First-principles data

formula  space group  method  result
hcp rhenium  -  DFT-r2SCAN  temperature coefficient of resistance (TCR) at 300 K 0.35 % per K; 77 K resistivity 2.6 uOhm cm; resistivity of a 8 nm nanowire along the most favorable of the three axes at 300 K 18 uOhm cm; current-weighted carrier mean free path ℓ (300 K) 4.8 nm; Drude lifetime τ_D at T = 300 K 5.5 fs; κ_e (Wiedemann–Franz, 300 K) 49 W/m-K
tetragonal HfZr2Pd4Sb4  I-42m  DFT-r2SCAN  √⟨u²⟩ per Cartesian component for Hf at 298 K 0.071 Å; √⟨u²⟩ per Cartesian component for Zr at 298 K 0.071 Å; √⟨u²⟩ per Cartesian component for Pd at 298 K 0.078 Å; √⟨u²⟩ per Cartesian component for Sb at 298 K 0.076 Å